First-principles data

compound  space group  case  theory  mean atomic volume [A^3/atom]
CNTiV  R3m, no. 160  at 5 gigapascals  HISS  8.8